Computed values

compound  space group  case  method  remark  result
Pd6Cu2Ge  C2/m, #12  bismuth dopant on a germanium site, 1 in 4  r2SCAN  -  D(E) averaged from about 0.4 eV below to about 0.4 eV above EF 0.538 states/eV per atom
VGa3  I4/mmm  (100) surface, 3.7 Å film  r2SCAN+SOC  -  work function 4.61 eV
RbCuCl3  I4/mcm  (100) surface, 10.5 Å film  r2SCAN  doubtful: the k-mesh, or the interpolation on it, may be too coarse  D(E) averaged from about 0.2 eV below to about 0.2 eV above EF 0.097 states/eV per atom
MgPd2Sb  Fm-3m  (110) surface, 11.4 Å film  r2SCAN  -  D(E) averaged from about 0.2 eV below to about 0.2 eV above EF 0.358 states/eV per atom
disodium sulfite (Na2SO3)  P-3, #147  nitrogen dopant on an oxygen site, 1 in 18  r2SCAN+rVV10  -  net spin magnetization integrated over the cell 1 μ_B; largest atomic spin magnetic moment 0.250 μ_B
Sc5AgSe4S4  Imm2, #44  -  r2SCAN  doubtful: two programs disagree under PBEsol  mh* (harmonic average over directions) 0.789 mₑ
V2Al3  C2/m, #12  -  LDA  doubtful: the average over energy may be far from the value at the Fermi level itself, and can even change the other way  D(E) averaged from about 0.4 eV below to about 0.4 eV above EF 0.505 states/eV per atom
WAl4  Cm, #8  -  r2SCAN  -  cell parameter a 5.242 angstrom; b lattice parameter 17.69 angstrom; lattice constant c 5.201 angstrom
TaNb6Pd  I4/mmm, #139  neutral palladium-on-tantalum antisite defect, 32-atom cell, from the pure elements  optB88-vdW  doubtful: it includes the strain energy of another functional's geometry  E_f -0.58 eV
calcium wolframate (CaWO4)  C2/c, #15  molybdenum dopant on a tungsten site, 1 in 4  GW (G0W0@r2SCAN)  -  calculated maximum bandgap in the neighbourhood of the Fermi energy 5.908 eV; calculated HOMO-LUMO gap 5.908 eV
KBOC (K3B6O10Cl)  R3m, #160  neutral boron vacancy (3-fold site), 60-atom cell  DSH  -  calculated HOMO-LUMO gap 7.056 eV; net spin magnetization integrated over the cell 1 μ_B; largest atomic spin magnetic moment 0.776 μ_B
La6PSb5  C2/m  (010) surface, 20.3 Å film  r2SCAN+SOC  doubtful: it includes the strain energy of another functional's geometry  surface energy σ 0.98 J m⁻²
LiSnAs  R-3m, #166  (10-11) surface, 14.4 Å film  GAM  -  ionisation energy 3.48 eV
Sc4Al3N7  C2/m, #12  germanium dopant on an aluminum site (site 1 of 2), 1 in 9  r2SCAN+SOC  -  substitutional energy 3.93 eV
TiAuIn2  P4/mmm, #123  -  v2-sregTM  -  D(E) averaged from about 0.4 eV below to about 0.4 eV above EF 0.551 states/eV per atom
K3TaNb2O9  Pm, #6  sodium dopant on a potassium site (site 3 of 3), 1 in 6  HSE06  -  calculated maximum bandgap in the neighbourhood of the Fermi energy 3.485 eV; calculated HOMO-LUMO gap 3.485 eV